At the HSEsol level, the Pb₂HfRuO₆ (100) surface (space group I4/m, no. 87) (5.6 Å thick) (remark: doubtful: the run may have ended in a false, metastable or unconverged electronic or spin state) shows a computed energy band gap of 1.81 eV.
At the r²SCAN+rVV10 level, a monoclinic InAlSe<sub>2</sub>(001) slab (space group C2/c, No. 15) (9.8 Å thick film) shows a computed energy band gap of 1.41 eV.